DFT results

bare AlN(10-10), surface N atom (bonded to 3 Al, and to Hf of the adsorbate; level with the adsorbate-free surface's top heavy atom) beside intact adsorbed Hf(NEtMe)4, coverage 0.59 per nm²
functional: r²SCAN on r²SCAN+rVV10 geometries
remark: partly dissociated, with a bond stretched by over 18%; at best metastable, as a reacted form is lower
Bader charge of N (ground state): -2.23 e
Bader charge of N (with the core hole, counting its charge): -1.68 e